bare Ir(111), C atom (in CH3; bonded to 3 H, and to Ir of the surface) of the adsorbed product of the step NMe2* → NMe* + CH3* (earlier: NMe2 is adsorbed alone), coverage 0.98 per nm²
functional: PBEsol ΔSCF on r²SCAN+rVV10 geometries
remark: its lab check passed, but had no case like this; the product may have lower forms
C 1s binding energy (referenced to the Fermi level, calibrated to one measured line): 282.84 eV

amorphous In-Ga-Zn oxide (In:Ga:Zn = 1:4:1), Ga atom (with a share of the trapped electrons; neighbours O at 1.86, 1.91 and 1.97 Å; nearest metal Ga at 2.44 Å; 1.61 Å from the defect) at an O vacancy holding one H (charge -1; as H on metal; the missing O was bonded to 3 Ga; nearest metals Ga at 1.5 Å, Ga at 1.6 Å, Ga at 2.1 Å, Ga at 2.7 Å and Ga at 3.4 Å)
functional: LAK on r²SCAN geometries
remark: such values missed their lab check; a learned potential made the glass; metals trap two of the electrons, and in HSE06 such forms are almost never as stable as charge +1
gallium-71 quadrupolar coupling C_Q: -29.3 MHz
ηQ: 0.74

Ti(0001) with 0.8 I per nm² on its terrace, etch step *TiI + *I → TiI2(g) (the Ti is an adatom, and takes I from the terrace), 1.19 nm² cell
functional: RPBE//r²SCAN+rVV10
remark: not checked against measurements; its electronic state is in doubt; r2SCAN+rVV10's magnetism here may be an artefact
ΔE to the adsorbed final state, prior to desorption: -0.01 eV

amorphous SiO2 with 4.1 OH per nm², reaction O-H* + Hf(NMe2)4 → O-Hf(NMe2)3* + HNMe2 (Hf(NMe2)4 = tetrakis(dimethylamido)hafnium) at a full inhibitor layer of butyltrihydroxysilane (bound by Si(nBu)(OH)3 + H* → SiC4H11O2* + H2O; 2.8 per nm²), 1.45 nm² cell
functional: optB88-vdW//r²SCAN+rVV10
remark: not checked against measurements; one patch of a glass that a learned potential made; the slab has a lower form
ΔE_rxn (separated reactants → adsorbed products): -1.41 eV

reaction Rh(acac)(cod)* + O* → Rh(acac)* + cyclo[CH(O)CH2CH2CHCHCH2CH2CH]* on Rh(111), acac: acetylacetonate, cod: 1,5-cyclooctadiene
functional: r²SCAN+rVV10//rev-vdW-DF2
remark: the same calculation in rev-vdW-DF2 missed its lab check; the path may rise further; only an estimate, as no saddle converged; the slab's lower magnetic state isn't used
Ea relative to separately adsorbed reactants: 2.74 eV

GaN (gallium(III) nitride), Sb on the Ga site
functional: DD-RSH-CAM
remark: a charge may not be stable
PL FWHM (300 K, hole capture, initial charge +1): 0.59 eV

TiO2(101) (anatase, clean surface), ordered monolayer of the thiol C11H22S (R-SH → RS* + H*, R = undec-10-enyl, H* on a surface anion), 1-molecule cell, 2.58 molecules/nm²
functional: r²SCAN+rVV10 on rev-vdW-DF2 geometries
remark: not checked against measurements; protons moved, so the layer isn't quite the equation's product
energy change per molecule on reaction of the gas with the uncoated surface (negative if energy is released): -1.71 eV

amorphous In-Ga-Zn oxide (In:Ga:Zn = 10:1:1), O atom (neighbours Zn at 2.02 Å (which has 4 O), In at 2.15 Å (5 O), In at 2.17 Å (5 O), In at 2.22 Å (6 O); H at 2.26 Å; 2.26 Å from the defect) at interstitial H (charge -1; as H on metal; nearest metals In at 1.7 Å, In at 2.2 Å, Zn at 2.3 Å, Zn at 3.4 Å and In at 3.5 Å)
functional: DFT (r2SCAN)
remark: not checked against measurements; a learned potential made the glass; usually not the lowest form at this charge; includes a lasting rearrangement of the glass; without the cell's charged background, about 0.2 eV higher per unit of positive charge; with the core hole its sign may differ
initial-state chemical shift of the O 1s binding energy from its mean in the defect-free film: 0.55 eV
O 1s binding energy shift in the initial-state approximation, relative to the same atom without the defect: 0.41 eV

gas-phase reaction Mo(NEtMe)6 → Mo(NEtMe)5 + NEtMe
functional: ωB97M-V//PBE0-D3(BJ)
remark: not checked against measurements; the functionals disagree widely
ΔH_diss(298 K) of the bond: 108.9 kJ/mol
ΔG (298 K, 1 bar): 33 kJ/mol
ΔG (500 K, 1 bar): -17 kJ/mol
ΔG (700 K, 1 bar): -65 kJ/mol

PPd5Zn (P4/mmm)
functional: DFT (r2SCAN)
remark: not checked against measurements
PDOS_P-s(EF)/ΣPDOS(EF): 2 %
P p-state weight in the summed PDOS at EF: 17 %

gaseous MoO2F, name: fluorodioxomolybdenum
functional: CCSD(T)//ωB97X-D3(BJ)
remark: not checked against measurements
IE_v: 9.71 eV
AIE: 9.51 eV
EA_v: 2.02 eV
adiabatic electron affinity EA_ad: 2.30 eV
E(neutral) − E(anion) at the anion's equilibrium geometry: 2.35 eV

regular Si–O bond near the interface between amorphous SiO2 and amorphous La2O3 on top of it, 2.7 Å into the amorphous SiO2 from interface 1, total charge 0, reaction: Si-O + H2 → Si-H + H-O
functional: DFT (r2SCAN)
remark: one path at one site in one model; may include a change elsewhere in the stack; only H's modes are counted; not checked against measurements
change in forward barrier height due to zero-point energy, for hydrogen: -0.012 eV
zero-point correction to the forward migration or reaction barrier for ²H: -0.008 eV
ZPVE correction to the reverse reaction barrier with H: -0.138 eV
ZPE(transition state) − ZPE(final state) for deuterium: -0.098 eV
ΔE_ZPE (reaction, H): 0.126 eV
ΔZPE of reaction for D: 0.089 eV